With HSE06 on r²SCAN geometries, we obtain for an O atom (neighbours Zn at 2.10 Å (which has 4 O), In at 2.11 Å (4 O), In at 2.28 Å (5 O), In at 2.42 Å (5 O); 2.45 Å from the defect) at an O vacancy (charge 0; the missing O was bonded to 3 In; nearest metals In at 1.7 Å, In at 1.8 Å, In at 2.1 Å, Zn at 3.1 Å and In at 3.2 Å) in am-InGaZnO4 (remark: such values missed their lab check; a learned potential made the glass) a ¹⁷O NMR quadrupolar coupling parameter C_Q of 4.78 MHz and an EFG asymmetry parameter η of 0.05.